DFT results

the gas-phase ligand exchange RuCl2(CO)3 + BH3 → RuHCl(CO)3 + BH2Cl was studied in ωB97X-D3(BJ), where its ΔS of reaction at 1 bar and 298 K equals 19.9 J/(mol K) and its ΔZPVE from reactants to products equals 4.0 kJ mol⁻¹.
Within ωB97X-D3(BJ), the gas-phase reaction Mo(CO)5 + Si(OH)(CH3)(OSiH3)2 → MoH(OSi(CH3)(OSiH3)2)(CO)5 (second reactant: a molecular model of a silanol beside a methyl; surface modeled: a low-k organosilicate) (remark: the product's new H bridges the metal and a ligand's carbon) is found to have a ΔS of reaction at 1 bar and 298 K of -195.7 J/(mol K) and a ΔZPVE from reactants to products of -3.1 kJ mol⁻¹.
the gas-phase ligand exchange TiBr4 + SiH2Cl2 → TiHBr3 + SiHBrCl2 was studied in ωB97X-D3(BJ), where its ΔS of reaction at 1 bar and 298 K equals 25.5 J/(mol K) and its ΔZPVE from reactants to products equals -4.1 kJ mol⁻¹.
Within ωB97X-D3(BJ), the gas-phase oxidative addition RhCl(CO)2 + CH3CH2I → Rh(C2H5)ClI(CO)2 is found to have a ΔS of reaction at 1 bar and 298 K of -172.1 J/(mol K) and a ΔZPVE from reactants to products of 3.5 kJ mol⁻¹.
Within ωB97X-D3(BJ), the gas-phase silylation Ni(CH2CHCH2)Cp + SiH2Cl2 → Ni(SiHCl2)Cp + CH3CHCH2 (remark: a ground state's spin is unsure) is found to have a ΔS of reaction at 1 bar and 298 K of 24.4 J/(mol K) and a ΔZPVE from reactants to products of 3.0 kJ mol⁻¹.
the gas-phase reaction Si(CH3)3(OCH3) + Si(NH2)4 → Si(CH3)3(NH2) + Si(NH2)3(OCH3) (second reactant: a molecular model of an amino group; surface modeled: silicon nitride) was studied in ωB97X-D3(BJ), where its ΔS of reaction at 1 bar and 298 K equals 28.7 J/(mol K) and its ΔZPVE from reactants to products equals -2.9 kJ mol⁻¹.
Within ωB97X-D3(BJ), TiF₄ + SiH₂Cl₂ → TiClF₃ + SiH₂ClF (gas-phase ligand exchange) is found to have a ΔS of reaction at 1 bar and 298 K of 16.3 J/(mol K) and a ΔZPVE from reactants to products of 0.8 kJ mol⁻¹.
Within ωB97X-D3(BJ), the gas-phase reaction MoO2Br2 + SiH3NHSiH3 → MoO(N(SiH3)2)(OH)Br2 (second reactant: a molecular model of an imide bridge; surface modeled: silicon nitride) is found to have a ΔS of reaction at 1 bar and 298 K of -180.8 J/(mol K) and a ΔZPVE from reactants to products of 3.5 kJ mol⁻¹.
Within ωB97X-D3(BJ), the gas-phase oxidative insertion of Ru(tmm)(CO)₂ into Si₂H₆ to form Ru(SiH₃)₂(tmm)(CO)₂ (tmm: trimethylenemethane) (remark: the bond is only partly broken in the product) is found to have a ΔS of reaction at 1 bar and 298 K of -183.8 J/(mol K) and a ΔZPVE from reactants to products of 14.2 kJ mol⁻¹.
the homogeneous gas-phase silylation step WF₆ + Si₂Cl₆ → W(SiCl₃)F₅ + SiCl₃F was studied in ωB97X-D3(BJ), where its ΔS of reaction at 1 bar and 298 K equals 31.7 J/(mol K) and its ΔZPVE from reactants to products equals 0.2 kJ mol⁻¹.
Within ωB97X-D3(BJ), the gas-phase reaction Al(CH3CH(CH3)O)(CH3)2 + Si(NH2)(OSiH3)3 → Al(CH3)2(NH2) + Si(OSiH3)3(OCH(CH3)2) (second reactant: a molecular model of an amino group on oxide; surface modeled: silicon oxynitride) is found to have a ΔS of reaction at 1 bar and 298 K of -31.5 J/(mol K) and a ΔZPVE from reactants to products of 1.4 kJ mol⁻¹.
the gas-phase ligand exchange TaF5 + Al(C2H5)3 → Ta(C2H5)F4 + Al(C2H5)2F was studied in ωB97X-D3(BJ), where its ΔS of reaction at 1 bar and 298 K equals 20.9 J/(mol K) and its ΔZPVE from reactants to products equals 1.7 kJ mol⁻¹.